Within HSE06, ScPd2AgGa2 (P-3m1, #164) is found to have a calculated band gap of 0.00 eV.
IrNiO4 (I41md, #109) was studied in PBEsol, where its calculated band gap equals 0.00 eV.
Within PBEsol, VW2Ge3Si3 (I4mm, #107) is found to have a calculated band gap of 0.00 eV.
Within r2SCAN, the (001) surface of Ti3Ni (Cmcm) (8.2 Å film) is found to have a calculated band gap of 0.00 eV.
Within HSE06, the (0001) surface plane of Pt8Ag (P-31m, #162) (thickness t = 20.4 Å) is found to have a calculated band gap of 0.00 eV.
Within HISS, the (11-20) surface of Mo4GaGeC2 (P-6m2) (4.6 Å film) is found to have a calculated band gap of 0.00 eV.
Within PBEsol, AgPb2ClBr4 (C2/m, #12) is found to have a calculated band gap of 1.85 eV.
Within HSE06+D3, a sheet of WMoSe2Te2 (Cm) (3 layers) is found to have a calculated band gap of 1.47 eV.
Within HSE06, the (110) surface plane of LiPdH (P4/mmm, #123) (thickness t = 9.7 Å) is found to have a calculated band gap of 0.00 eV.
The (010) surface plane of Ru3Pt2Ag (Cm, #8) (thickness t = 4.1 Å) was studied in HSE06, where its calculated band gap equals 0.00 eV.
Hf4CuZn3 (P4/mmm, #123) was studied in HSE06, where its calculated band gap equals 0.00 eV.
Within rev-vdW-DF2, an ultrathin sheet of LaOAt (P4/nmm, #129) (1 monolayer) is found to have a calculated band gap of 3.03 eV.